| formula | system | method | substitution energy [eV] |
|---|---|---|---|
| hexagonal Ga2S3 | gold substitutional on gallium (AuGa) (site 1 of 2), 1-in-12 replacement | SevenNet-l3i5 (machine-learned potential) | 2.74 |